α-cristobalite SiO2(101) with 4.9 single silanols per nm², reaction O-Ni(acac)* + HCOOH → O-Ni(O2CH)* + Hacac (co-reactant's ligand exchange; following O-H* + Ni(acac)2 → O-Ni(acac)* + Hacac; the grafted Ni is bonded to one O and one OH of the surface), 1.63 nm² cell by rev-vdW-DF2//r2SCAN+rVV10 (remark: r2SCAN+rVV10 missed its lab check on barriers) → activation barrier relative to the adsorbed state 1.07 eV, ΔE_TS with reactants at infinite separation as reference -0.05 eV, energy barrier of the reverse surface reaction, from adsorbed products 0.10 eV, overall energy barrier including desorption (largest rise from any state to a later one) 1.83 eV